Simulation summary

H-covered InN(000-1), reaction Ga(C2H5)3(g) + H* → Ga(C2H5)2* + C2H6(g) (exchange with a surface group; the molecule's C atom bonds to the surface group's H atom, and the rest of the molecule stays on the surface) at a surface N atom, H on three top atoms in four, 1.30 nm² cell by r²SCAN+rVV10 (remark: not checked against measurements) → adsorption energy before reaction, E(adsorbed) − E(separated) -1.99 eV, E_rxn (separated products vs. separated reactants) -0.95 eV, E_rxn with the gaseous product still adsorbed, relative to the separated reactants -1.26 eV, energy cost of desorbing the gaseous product from the surface 0.31 eV